Computed values

PET-OMAD-S (machine-learned potential) run on Mg3Ir2RhSn3 in P-62m finished: enthalpy of formation = -0.42 eV/atom
r²SCAN run on ordered Hg0.75Zn0.25S0.5Te0.5 in Pmm2 finished: enthalpy of formation = -0.31 eV/atom
DFT-LDA run on NaCa2TaO5 in Immm finished: enthalpy of formation = -3.18 eV/atom
WC run on ordered TiIn0.5Al0.5 in P4/mmm finished: enthalpy of formation = -0.30 eV/atom
r2SCAN+D3(BJ) run on double perovskite MgLa2GeO6 finished: enthalpy of formation = -3.18 eV/atom
rVV10 run on LaCl2I in R-3m finished: enthalpy of formation = -2.33 eV/atom
MACE-MPA-0 (machine-learned potential) run on KHgBiBr3Cl3 in P1 finished: enthalpy of formation = -1.15 eV/atom
PET-OMat-S (machine-learned potential) run on Ti5WZn2 in I4/mmm finished: enthalpy of formation = -0.11 eV/atom
r²SCAN run on fluorite-type NiSi2 finished: enthalpy of formation = -0.35 eV/atom [experiment: formation enthalpy -86.5 kJ/mol (298 K)]
r²SCAN run on CuSbTe in Pmn21 finished: enthalpy of formation = 0.01 eV/atom
DFT-LDA run on Sc4CN in P2/m (remark: doubtful: it includes the strain energy of another functional's geometry) finished: enthalpy of formation = -1.02 eV/atom
vdW-DF-C09 run on CGe2Si5 in I-42m finished: enthalpy of formation = 0.11 eV/atom
PET-MAD-S 1.6+D3(BJ) (machine-learned potential) run on CaBiSbF8 in Cm finished: enthalpy of formation = -3.00 eV/atom
vdW-DF2 run on ordered Mg0.75Cd0.25O in Pmmm finished: enthalpy of formation = -2.57 eV/atom
DFT-LDA run on TeSe2 in Cmmm (remark: doubtful: it includes the strain energy of another functional's geometry) finished: enthalpy of formation = 0.07 eV/atom
SCAN run on TaRuPtNi in Pmmm (remark: doubtful: it includes the strain energy of another functional's geometry) finished: enthalpy of formation = -0.57 eV/atom
LAK run on ordered Cs0.75Rb0.25Te in Pm (remark: doubtful: it includes the strain energy of another functional's geometry) finished: enthalpy of formation = -1.03 eV/atom
GGA-PBEsol run on Y2LaInO in P4/mmm finished: enthalpy of formation = -1.48 eV/atom
HSE run on BaMgAu2Zn in I-4m2 finished: enthalpy of formation = -0.54 eV/atom
r²SCAN run on Ti2VSi3 in Amm2 finished: enthalpy of formation = -0.49 eV/atom
r2SCAN+rVV10 run on TiMoRu3Co3 in P-4m2 finished: enthalpy of formation = -0.03 eV/atom
TPSS run on Ga3AlAsSb3 in Pmm2 finished: enthalpy of formation = -0.18 eV/atom
DFT-LDA run on SrNiAuCd in R3m (remark: doubtful: it includes the strain energy of another functional's geometry) finished: enthalpy of formation = -0.26 eV/atom
HSE run on RhNiIn2 in Fm-3m (remark: doubtful: it includes the strain energy of another functional's geometry) finished: enthalpy of formation = -0.39 eV/atom
PET-MAD-S 1.6 (machine-learned potential) run on CaLa2Zn3 in P4/mmm finished: enthalpy of formation = -0.29 eV/atom
HSE run on In3Al3P2As4 in P3m1 finished: enthalpy of formation = -0.47 eV/atom
vdW-DF-C09 run on ordered LaAlSe1.5S0.5 in Pm (remark: doubtful: it includes the strain energy of another functional's geometry) finished: enthalpy of formation = -1.47 eV/atom
PET-OMat-S (machine-learned potential) run on Li2CaSe2 in P-3m1 finished: enthalpy of formation = -1.57 eV/atom
AM05 run on NaGeH in P21/m finished: enthalpy of formation = -0.09 eV/atom
GGA-PBEsol run on Zr2MnCo6Sn3 in Immm finished: enthalpy of formation = -0.30 eV/atom
DFT-LDA run on ordered In0.25Ga0.75P0.25Sb0.25As0.5 in Pmm2 finished: enthalpy of formation = -0.24 eV/atom
r²SCAN run on ordered AgIn0.5Ga0.5Se2 in I-4 finished: enthalpy of formation = -0.54 eV/atom